Computed values

Q: What does ωB97X-D3(BJ) give for gaseous TiCl3(OPh)⁺ (doublet, cation of: trichloro(phenoxo)titanium)?
A: The highest Hirshfeld atomic spin density on any Cl atom is 0.01 and the Hirshfeld spin population on the phenoxo ligand is 0.97.

Q: What does ωB97X-D3(BJ) give for gaseous GeCl3(dmp)⁻ (doublet, anion of: trichloro(3-dimethylaminopropyl)germane)?
A: The highest Hirshfeld atomic spin density on any Cl atom is 0.17 and the Hirshfeld spin population on the 3-dimethylaminopropyl ligand is 0.11.